Calculated properties

When interstitial O near the interface of monoclinic HfO2(001) on amorphous SiO2 (5.4 Å into the amorphous SiO2 from interface 2, bonded to 2 Si at charge 0, bonded to 2 Si at charge -2) is calculated with TASK (remark: one site in one model; shallow levels aren't counted; the defect moves or rebonds away from this site), the stable charge state (EF at VBM of monoclinic HfO2) is 0.00 e and the lowest-energy charge state with EF at the CBM of monoclinic HfO2 is -2 e.